First-principles data

At the DFT-PBEsol level, La1 Nb2 O16 Ta2 Y3 in #5 shows a formation energy referenced to the C2 phases of La2TaNbO8 and Y2TaNbO8 of 8.278 meV per atom and a hole effective mass mh* harmonically averaged over directions of 1.918 m_0.